First-principles data

With r2SCAN and r2SCAN+rVV10, we obtain for Cu1 Ga1 Te4 Zn2 (#121) (remark: signs depend on the cell's orientation) a r63 (electronic contribution) of -4.22 pm/V and a r41 (electronic contribution) of -4.30 pm/V. Calculations on β-Ti2Se (calculated at 300 K) with r²SCAN yield a frequency at which the normalised accumulated lattice thermal conductivity for 100 nm crystallites reaches 50% of 93 cm-1 and a frequency at which the normalised accumulated lattice thermal conductivity for 100 nm crystallites reaches 90% of 174 cm-1. Calculations on AgAlTeSe (I212121) with r²SCAN (remark: signs depend on the cell's orientation) yield a SHG tensor component d14 of 21.3 pm/V. With r2SCAN and r2SCAN+rVV10, we obtain for C4H12BKO12Sr (#1) an index of refraction (polarization at polar angle 88° from z, azimuth 56° from x) of 1.508, an index of refraction (polarization at polar angle 87° from z, azimuth 147° from x) of 1.572 and an index of refraction (polarization at polar angle 4° from z, azimuth −73° from x) of 1.593.